Simulation summary

LAK predicts that Ga2BAlN3P (space group Pm, #6) (remark: doubtful: it includes the strain energy of another functional's geometry) has a formation energy of -0.7 eV per atom.
optB86b-vdW gives ordered Ta3Te1.5S0.5 (space group Amm2, #38) (-3% uniaxial strain along [010], other dimensions held) a density of states within about 0.2 eV of the Fermi level of 0.602 states/eV per atom.
GGA-PBEsol gives C15 YIr2 (space group Fd-3m) (remark: without LO-TO splitting) a highest zone-center phonon frequency of 225 cm⁻¹.
GGA-PBEsol predicts that NaLaTe2 (space group P-3m1) has an elastic Debye temperature of 176.7 K.
HSE predicts that Rb2HgSiSe4 (space group I-42m, #121) has a formation energy of -0.9 eV per atom.
HSE predicts that LaHfAs (space group P4/nmm, #129) has a formation energy of -1.0 eV per atom.
optB88-vdW gives HfTiWSi6 (space group P2) a density of states within about 0.2 eV of the Fermi level of 0.254 states/eV per atom.
rVV10 gives Hf2TiS3Se3 (space group R3, #146) (remark: without LO-TO splitting) a highest zone-center phonon frequency of 303 cm⁻¹.
HSE gives CsCuSe (space group Cmcm, #63) (+2.4% uniaxial strain along [100]) (remark: without LO-TO splitting) a highest zone-center phonon frequency of 326 cm⁻¹.
PET-OMat-S (machine-learned potential) gives In6As5Sb (space group P-4m2, #115) a shear modulus (Hill average) of 23.59 GPa, a Young's modulus (Hill average) of 60.47 GPa, an elastic constant C11 of 82.13 GPa, an elastic constant C12 of 20.55 GPa, an elastic constant C13 of 36.00 GPa and an elastic constant C33 of 66.01 GPa.
SevenNet-0 (machine-learned potential) gives HfMoGe (space group Pnma) (-0.5% biaxial strain in the (010) plane) (remark: without LO-TO splitting) a highest zone-center phonon frequency of 239 cm⁻¹.
r²SCAN gives HgPb3Sn2Te6 (space group C2/m) a formation energy of -0.3 eV per atom.
PET-OMat-S (machine-learned potential) gives Nb3Pd2 (space group I4/mmm, #139) (-3% biaxial strain in the (001) plane) a volume of 16 Å³ per atom.
PET-OMAD-S (machine-learned potential) gives Nb2H (space group C2/m, #12) (remark: without LO-TO splitting) a highest zone-center phonon frequency of 1717 cm⁻¹.
r²SCAN gives L12 Pt3In a resistivity at 300 K of 22 μΩ cm.
MACE-MPA-0 (machine-learned potential) gives YCoZnAl2 (space group I4mm, #107) (remark: doubtful: it relaxed to a cell whose proportions differ from the given one's by over 8%) a volume of 17 Å³ per atom.
r²SCAN gives BaSrAl2Ga2O8 (space group P-3) (-0.5% biaxial strain in the (0001) plane) a lowest optical phonon at the zone centre (negative if imaginary) of 79.43 cm⁻¹, a mean electronic relative permittivity of 3.070, a long-wavelength refractive index (mean over directions) of 1.752 and a birefringence (extraordinary less ordinary index) of -0.042.
HSE gives strontium metaniobate (SrNb2O6) (space group C2/m, #12) (remark: doubtful) a hole mass (harmonic mean over directions) of 1.378 m_e.
r²SCAN+D3(BJ) gives Sr2SnI6 (space group C2/m, #12) (-1.5% biaxial strain in the (001) plane) an energy relative to the unstrained cell of 1.426 meV/atom and a mean in-plane stress, positive in tension of -0.345 GPa.
mBEEF gives VHfCN (space group I4_1md, #109) a density of states within about 0.2 eV of the Fermi level of 0.508 states/eV per atom.
GGA-PBEsol gives CaCd2O3 (space group P-3m1, #164) a lowest optical phonon at the zone centre (negative if imaginary) of 91.19 cm⁻¹, a mean lattice thermal conductivity at 300 K of 5.876 W/(m K), a lattice thermal conductivity across the c axis at 300 K of 6.365 W/(m K), a lattice thermal conductivity along the c axis at 300 K of 4.898 W/(m K) and a mean lattice thermal conductivity at 300 K with a single isotope of each element of 5.943 W/(m K).
PET-OMat-S (machine-learned potential) gives LaNiO4 (space group P-1, #2) (-2% uniaxial strain along [001]) a volume of 13 Å³ per atom.
DFT-LDA predicts that Sr3AsClBr2 (space group P4/mmm) (remark: without LO-TO splitting) has a highest zone-center phonon frequency of 178 cm⁻¹.
GGA-PBEsol gives AgSc2BiSe2 (space group I-4m2) a highest zone-centre vibration of the computed cell of 273.3 cm⁻¹.
HSE gives WMo2C3 (space group Amm2) (remark: doubtful: it includes the strain energy of another functional's geometry) a formation energy of -0.2 eV per atom.
GGA-PBEsol predicts that ordered In0.8Ga0.2Sb (space group Imm2, #44) (remark: without LO-TO splitting) has a highest zone-center phonon frequency of 201 cm⁻¹.
Stillinger-Weber (force field) gives Zn7S4Se3 (space group R3m, #160) a bulk modulus of 83 GPa.
r²SCAN gives Bi2O3 (space group R-3c) a lowest optical phonon at the zone centre (negative if imaginary) of 73.83 cm⁻¹.
r²SCAN+SOC predicts that HfNb3AuIn (space group P1, #1) has a density of states within about 0.4 eV of the Fermi level of 0.736 states/eV per atom.
PET-OMAD-S+D3(BJ) (machine-learned potential) gives BeCd2SeTe2 (space group Imm2, #44) a volume of 27 Å³ per atom.
HSE gives AlSiTe3 (space group C2/m, #12) (on the lattice of InSiTe3) a calculated smallest direct gap of 1.819 eV.
rVV10+U gives Ti4ZnInC2 (space group P-6m2, #187) a density of states within about 0.2 eV of the Fermi level of 0.585 states/eV per atom.